Simulation summary

Calculations on the (111) face of YScO₃ (yttrium scandate) in Ibca (top layer O, then 2 O) with r2SCAN yield a surface formation energy of 1.0 J/m^2.

With r2SCAN, we obtain for Nb in dilute solid solution in Ir₃Ge₇ in Im3̄m (remark: it replaces Ge) a solution enthalpy at the solid solubility limit of 1.54 eV and a relaxation volume ΔV_rel of 5.4 Å³ per solute atom.

With r²SCAN+rVV10 with HSE06 band edges, we obtain for a chromium-site vacancy in C₉H₆CrO₃ (benzene chromium tricarbonyl) in P2₁/m (atomic chemical potentials pinned by the products of host decomposition) a defect formation energy of the 0 charge state for E_F at the valence band edge of 1.82 eV, a defect formation energy of the -1 charge state for E_F at the valence band edge of 3.38 eV and a defect formation energy of the -2 charge state for E_F at the valence band edge of 6.87 eV.

Calculations on fluorine at the sulfur position in aktashite (Hg₃Cu₆As₄S₁₂) (9b position, fractional coordinates 0.11, 0.34, 0.72) with r²SCAN with HSE06 band edges yield a transition level (−/+) above E_v of 0.38 eV and a transition level (−/+) below E_c of 0.87 eV.

Calculations on Sc5Zr4N10 in C2/m with r2SCAN yield a calculated VBM–CBM gap of 0.0 eV.

With r²SCAN+rVV10 with HSE06 band edges, we obtain for a sulfur-site vacancy in DyKS₂ in R3̄m (remark: further charges may be stable; 4f levels left out) a double donor level (+/2+) above E_v of 1.80 eV, a double donor level (+/2+) below E_c of 1.42 eV, a donor level (0/+) above E_v of 2.80 eV and a donor level (0/+) below E_c of 0.41 eV.

Calculations on fluorine at the selenium position in VTl₃Se₄ in I4̄3m with r²SCAN+rVV10 with HSE06 band edges yield a ZPL position for hole capture by a center of charge 0 of 1.47 eV, a Franck-Condon shift d_FC for capture of a hole by a center of charge 0 of 0.36 eV, a mean phonon energy of the q → q + 1 hole-capture transition with q = 0 of 25 meV, a classical energy barrier for hole capture by multiphonon emission at charge 0 of 0.84 eV, an emission peak energy for radiative hole capture in charge state 0 of 1.11 eV and an emission linewidth at 300 K for hole capture by the 0 charge state of 0.33 eV.

With r²SCAN with HSE06 band edges, we obtain for chromium at the lithium position in Nb₃TaLi₄O₁₂ in R3 (crystallographic site 3a located at 0, 0, 0.5) (remark: further charges may be stable) a FWHM at 300 K of the luminescence from electron capture by a centre of charge +3 of 0.67 eV.

Calculations on a neutral nitrogen-site vacancy in Ga₇BN₈ in Cm (Wyck. 4b, frac. coords. 0.08 0.28 0.53, N-rich environment) with r2SCAN yield a defect formation energy (no ionic relaxation) of 4.56 eV and a net magnetic moment change Δμ of 1 Bohr magnetons.

With r2SCAN, we obtain for the (011) face of GaRh₂YCa in Imm2 (top layer Ca, then Rh) a workfunction of 3.2 eV.

Calculations on the (201) face of La₄Sr₃O₉ in Cc (top layer SrO, then Sr, from the bulk band edges) with r2SCAN yield an electron affinity of -1.0 eV.

Calculations on a defect pair of chlorine at the tellurium position and chlorine at the tellurium position in ZnTe (zinc telluride) in F4̄3m with HSE06 (remark: the host may rearrange around Cl_Te–Cl_Te(0); the host may rearrange around Cl_Te(-1)) yield an E_b for (Cl_Te-Cl_Te)⁰ from Cl_Te⁻ + Cl_Te⁺ (positive = bound) of 0.84 eV.

With r²SCAN with HSE06 band edges, we obtain for fluorine at the sulfur position in CaGa₂S₄ (calcium thiogallate) in Fddd (Wyck. 32h, x/a = 0.0, y/b = 0.34, z/c = 0.5) a transition level (−/+) above E_v of 2.42 eV and a transition level (−/+) below E_c of 1.53 eV.

With r²SCAN+rVV10 with HSE06 band edges, we obtain for fluorine at the oxygen position in C₈H₁₂Br₂O₄ in P2₁/c (Wyckoff 4e, x = 0.45, y = 0.14, z = 0.26) a N_unpaired (q = +1) of 0.00, a N_unpaired (q = 0) of 1 and a N_unpaired (q = -1) of 0.00.

Calculations on a defect pair of lanthanum at the aluminum position and lanthanum at the aluminum position in α-alumina in R3̄c with HSE06 yield a magnetic moment (q = +2) of 2 Bohr magnetons, a magnetic moment (q = +1) of 1 Bohr magnetons, a magnetic moment (q = 0) of 0 Bohr magnetons and a magnetic moment (q = -1) of 1 Bohr magnetons.

Calculations on an oxygen interstitial in ZrHf₇O₁₆ in P1 (in the growth environment that most promotes this defect) with r²SCAN with HSE06 band edges (remark: further charges may be stable) yield a defect formation energy of the +1 charge state for E_F at the valence band edge of 1.93 eV, a defect formation energy of the 0 charge state for E_F at the valence band edge of 2.75 eV, a defect formation energy of the -1 charge state for E_F at the valence band edge of 5.32 eV and a defect formation energy of the -2 charge state for E_F at the valence band edge of 7.11 eV.

Calculations on the (100) surface of Ti2NiIr in Fm-3m (ending in half a plane of Ti over NiIr) with r2SCAN yield a scalar surface stress ½ Tr f (positive if tensile) of 2.5 N/m.

With r²SCAN+rVV10, we obtain for the (001) face of Mg₂BaSe₃ in Immm (top layer BaSe, then Mg, from the bulk band edges) an electron affinity of 2.5 eV.

Calculations on the (011̄2) face of Al₃RhHf₂ in R3̄m (top layer half a layer of Hf, then 2 Al) with r2SCAN yield a workfunction of 3.9 eV.

Calculations on ruthenium hopping between interstitial positions in rutile titanium dioxide (q = +4, unpaired electrons: 2) with HSE06 (remark: r2SCAN's barrier changed by -0.53 eV from the smaller supercell to the larger, so it may not be converged in the cell's size) yield an E_m in the (0 0 1) plane of 1.82 eV.

With DD-RSH-CAM, we obtain for interstitial H in Zn3BeTe4 in I-42m a transition level (−/+) above E_v of 1.05 eV and a transition level (−/+) below E_c of 2.10 eV.

Calculations on the (100) face of AuPd₃Fe₂ in P4/mmm (top layer half a layer of Fe₂Au, then 3 Pd) with r2SCAN yield a workfunction of 4.5 eV.

Calculations on the (0001) face of InRhU in P6̄2m (top layer Rh₂In₃, then U₃Rh) with r2SCAN yield a workfunction of 4.1 eV.

With r2SCAN, we obtain for the (010) face of AlInSr₂S₅ in Cmc2₁ (top layer InS, then S) an energy of filled surface states above the top of the valence band of 0.55 eV, an unoccupied surface-state position below the conduction band edge of 0.20 eV and a scalar surface stress ½ Tr f (positive if tensile) of 0.2 N/m.